First-principles data

Cs2YbBr4 in I4/mmm by r2SCAN meta-GGA -> bulk modulus 18 GPa
K3H2F in I4/mmm, Cl substituting for F, 1 in 9 by SevenNet-l3i5+D3(BJ) (machine-learned potential) -> ΔE$_{sub}$ 1.71 eV
cubic HfCo$_{2}$Al in Fm$\bar{3}$m, neutral missing Co atom, 32-atom cell, chemical potentials of the pure elements by r2SCAN meta-GGA (remark: doubtful) -> E$_{form}$ 1.20 eV
D019 Co$_{3}$Pt, (0001) surface plane, 8.2 Å thick film by DFT-LDA -> electron work function 5.50 eV